Computed values

## Rb2ThSnS4 [P2/m], Cs substituting for Rb (site 2 of 2), 1 in 8
HSE06 results
calculated widest gap near the Fermi level: 2.029 eV
calculated gap between filled and empty levels: 2.029 eV